Computed values

r2SCAN+rVV10//rev-vdW-DF2 run on solid Si6Cl12 (SMILES Cl[Si]1(Cl)[Si](Cl)(Cl)[Si](Cl)(Cl)[Si](Cl)(Cl)[Si](Cl)(Cl)[Si]1(Cl)Cl), molecular crystal, space group C2/c, 2 formula units per primitive cell (remark: the same calculation in rev-vdW-DF2 missed its lab check on differences between like compounds) finished: magnitude of the static lattice energy (vibrations neglected) = 106.4 kJ/mol, enthalpy of sublimation at 298 K = 101.4 kJ/mol